DFT results

ZnWN2 [P6_3mc], Si substitutional on N (SiN) (6-fold site), Si doping level: 25% by PBEsol => average DOS within approximately ±0.4 eV of the Fermi level 0.339 states/eV per atom